First-principles data

formula	symmetry	case	theory	remark	principal ²⁷Al hyperfine coupling of smallest magnitude [MHz]	principal ²⁷Al hyperfine coupling of second-largest magnitude [MHz]	largest-magnitude principal component of A(²⁷Al) [MHz]
wurtzite AlN	P63mc	Ca on Al's site next to S on N's site, charge +1, spin 1/2, about Cs symmetry, nucleus: Al with 4 N at 1.85 to 1.97 Å, 1.97 Å from the atom with the most spin	hybrid DFT (HSE06)	the isotropic part lacks core polarization	-16.4	-18.4	-19.2